Simulation summary

## α-cristobalite SiO2(101) surface with 4.9 single silanol groups/nm², reaction O-H* + TiCp(NMe2)3 → O-Ti(C5H5)(NMe2)2* + HNMe2 (first ligand exchange), cell area 1.63 nm²
HSE06-D3(BJ)//r2SCAN+rVV10 results
remark: r2SCAN+rVV10 missed its lab check on barriers; a barrierless path may exist; a higher saddle may lie on the way; includes a rearrangement after desorption; the saddle covers only a later part of the step
overall barrier (largest rise from any state to a later one, desorption included): 0.27 eV